Task: estimate the MACE-MPA-0 (machine-learned potential) result for Co4NiVS8 (space group R3m) ((0001) in-plane biaxial strain of +1%).
Answer: cell volume per atom 15 Å³ per atom

Task: estimate the rev-vdW-DF2 result for HfVSnS6 (space group P3m1) (ferromagnetic).
Answer: cell volume per atom 21 Å³ per atom

Task: estimate the WC result for Fe6GaGe (space group P-6m2).
Answer: cell volume per atom 12 Å³ per atom

Q: What does PET-OMat-S (machine-learned potential) give for MgCuSTe (space group P4/mmm) (at 1.5 GPa)?
A: The cell volume per atom is 20 Å³ per atom.